According to PBEsol, MgPb₃S₄ (P4/mmm) ((001) plane strained biaxially by +2%) has an average volume per atom of 24.9 Å³/atom.